First-principles data

- wurtzite GaN in P63mc, Ir on Ga's site, charge +1, spin 1/2, about Cs symmetry, nucleus: Ga with 4 N at 1.93 to 1.99 Å, 3.13 Å from the atom with the most spin, mean of 2 alike: HSE06 (remark: the isotropic part lacks core polarization) smallest-magnitude principal value of the ⁶⁹Ga hyperfine tensor -11.7 MHz, ⁶⁹Ga principal hyperfine coupling constant (second largest in magnitude) -13.9 MHz, largest-magnitude principal value of the ⁶⁹Ga hyperfine tensor -15.0 MHz